Computed values

formula; system; theory; remark; Bader charge of the reacting O atom at the transition state [e]; Bader charge of the reacting H atom at the transition state [e]; Bader charge of the reacting Al atom at the transition state [e]; Bader charge of the reacting C atom at the transition state [e]
methylated amorphous SiO2 with 2.8 Si-CH3/nm² and 1.4 OH/nm² (model of SiOCH); "reaction O-H* + AlEt3 → O-AlEt2* + C2H6 (AlEt3 = triethylaluminium) at a full inhibitor layer of (dimethylamino)trimethylsilane (bound by SiMe3(NMe2) + H* → SiC3H9* + C2H7N; 0.7 per nm²), 1.45 nm² supercell"; r²SCAN+rVV10; "one patch of a glass that a learned potential made; the slab may have a lower form"; -1.56; 0.48; 2.40; -0.60